DFT results

transition-state theory on optB88-vdW//r2SCAN+rVV10 (no better than guessing on published processes) predicts that the initial uptake of RuO4 after the inhibitor iodoethane (100 Pa; a full layer wherever it stays) on clean Ru(0001) vs. amorphous SiO2 with 4.1 OH/nm² (gas-phase precursor at a pressure of 10 Pa) (remark: r2SCAN+rVV10 missed its lab check on sticking probabilities; first steps on ideal surfaces, not a film's selectivity; one patch of a glass that a learned potential made; the limits are for a further step that takes 1 s or no time; the slab has a lower form; this approach missed its lab check on selectivity; uptake on Ru(0001) may be too high) has a lower limit of log10 of the uptake rate on Ru(0001) over that on SiO2 (150 °C) of 10.1, a lower limit of log10 of the uptake rate on Ru(0001) over that on SiO2 (250 °C) of 9.0, a lower limit of log10 of the uptake rate on Ru(0001) over that on SiO2 (350 °C) of 8.2, a upper limit of log10 of the uptake rate on Ru(0001) over that on SiO2 (150 °C) of 22.2, a upper limit of log10 of the uptake rate on Ru(0001) over that on SiO2 (250 °C) of 21.1 and a upper limit of log10 of the uptake rate on Ru(0001) over that on SiO2 (350 °C) of 20.3.